Calculated properties

| Formula | Space group | System | Functional | Result | observed |
|---|---|---|---|---|---|
| Ga2Al2BP5 | R3m | - | DFT (PBEsol) | average volume per atom 18.5 Å³/atom | - |
| Fe6CoAl | P4/mmm | - | SevenNet-l3i5 (machine-learned potential) | lowest zone-center optical phonon frequency (negative if imaginary) 83.49 cm^-1 | - |
| Sc2NbVO8 | Amm2 | - | DFT (PBEsol) | formation energy -2.96 eV atom⁻¹ | - |
| cinnabar CdTe | P3121 | +3.6% shear strain between [11-20] and [0001] | WC | onset of the high-absorption region (α ≥ 10/μm) 2.047 eV; reflectance (589 nm) 44.35 %; n(589 nm) 4.900; extinction coefficient at 589 nm 0.643; n(193 nm) 1.083; extinction coefficient at 193 nm 1.954 | unstrained CdTe (F-43m): refractive index 2.75 (at 1400 nm) |